formula; case; method; remark; binding energy E_b of the copper 2p3/2 level with respect to the Fermi energy after calibration to one experimental line [eV]; Cu 2p3/2 chemical shift referenced to the substrate's own Cu 2p3/2 line [eV]
bare Cu(111); "surface Cu atom (bonded to 9 Cu, and to Cl and Mo of the adsorbate; level with the adsorbate-free surface's top heavy atom; one of 2 alike) beside reacted MoOCl4 (split into Cl3MoO (on Cu) and Cl (on Cu)), coverage 1.14 per nm²"; PBEsol ΔSCF on r²SCAN+rVV10 geometries; "its lab check passed, but had no case like this; other products may be lower"; 932.61; -0.20